{"compound": "B8 Nb3 Zr1", "space_group": "P6/mmm", "method": "revTPSS", "remark": "doubtful: it includes the strain energy of another functional's geometry", "ΔE_f [eV per atom]": -0.86}
{"compound": "Al1 Cu2 In1 O4 (11-20)", "space_group": "P-3m1", "system": "4.6 Å film", "method": "PBE+D3", "calculated minimum vertical band gap [eV]": 0.302}